Simulation summary

Formula; Space group; System; Functional; Remark; Result
tetragonal LaMn2Si2C; #123; ferromagnetic (100) planes stacked antiferromagnetically; r2SCAN; doubtful: it includes the strain energy of another functional's geometry; energy referenced to the solution from a ferromagnetic initial guess 81.12 meV per Mn atom
orthorhombic CuNCO; #63; -; rVV10; -; enthalpy of formation 0.25 eV per atom
PbFCl-type lanthanum fluoride sulfide; -; -; PBEsol; -; electron effective mass 0.44 m_0
FePd2Zn; I4/mmm; spins parallel; HSE06; -; "density of states N(E) averaged over approximately EF ± 0.4 eV 0.177 states/eV per atom; electron spin polarization in an energy window around EF -18.09 %; highest spin magnetic moment among all atomic sites 3.452 Bohr magnetons"
tetragonal BaSrCa2As2O; #107; -; PBEsol; -; K0 53 GPa
tetragonal SrPd2SnP; #107; +1.2% biaxial strain parallel to (001); LDA; -; calculated bandgap 0.00 eV
triclinic AgAlIBr3; #1; -; HSE06; -; volume per atom 38.4 Å³/atom
TaW2Se4Te2; P3m1; -; PET-OMat-S (machine-learned potential); doubtful: it includes the strain energy of another functional's geometry; enthalpy of formation -0.42 eV per atom
monoclinic Mg5ZnS2Te4; #8; -; r2SCAN; -; directionally averaged hole effective mass (harmonic mean) 0.467 m_0
MnB4; Immm; -; r²SCAN+SOC; -; calculated bandgap 0.00 eV
tetragonal CaIn2Te4; #97; -3% biaxial strain parallel to (001); PET-OMAD-S (machine-learned potential); -; volume per atom 31.0 Å³/atom
tetragonal CsAgCdSe2; #119; -; WC; -; "directionally averaged hole effective mass (harmonic mean) 0.440 m_0; median energy of optical transitions 4.545 eV"
K4AuCuAsP; Cm; -; r2SCAN; -; calculated bandgap 1.27 eV
monoclinic KRuO3; #14; +1% biaxial strain parallel to (001); PBEsol+DMFT; -; "maximum PM-phase persistent d-shell moment 0.684 Bohr magnetons; maximum equal-time d-shell moment 1.569 Bohr magnetons"
BaZn2Bi2; I4/mmm; +0.5% uniaxial strain along [110]; PBEsol; -; density of states N(E) averaged over approximately EF ± 0.2 eV 0.257 states/eV per atom
monoclinic RhAgRu6; #10; -; PBEsol; -; "density of states N(E) averaged over approximately EF ± 0.2 eV 1.055 states/eV per atom; Voigt–Reuss–Hill shear modulus 158.0 GPa; aggregate Young's modulus Y (VRH) 401.0 GPa; Hill-averaged Poisson ratio 0.269; longitudinal acoustic velocity (polycrystalline average) 6.367 km s⁻¹; transverse elastic wave velocity in the polycrystal 3.579 km s⁻¹"
LiBSe2; I-42d; -; PBEsol; -; ε(0) 8.5
cubic ScIrCoGe; #216; -; PBEsol; -; volume per atom 14.0 Å³/atom
trigonal PtGe2SSe2; #156; -; optB88-vdW; -; volume per atom 21.1 Å³/atom
tetragonal Hg2ZnSe2Te; #119; -; r2SCAN; -; volume per atom 29.0 Å³/atom
trigonal PbCdSnTe3; #156; -; PBEsol; -; volume per atom 30.4 Å³/atom
tetragonal Ti3Ru2Pt; #123; -; MACE-MPA-0 (machine-learned potential); -; volume per atom 15.0 Å³/atom
monoclinic SnZrV2Se8; #10; at a pressure of 1 GPa; rev-vdW-DF2; -; magnetic moment 0.18 Bohr magnetons per atom
monoclinic Ba2SrTi3O9; #8; under +4.5% shear between [001] and [100]; TPSS; -; electron effective mass 0.88 m_0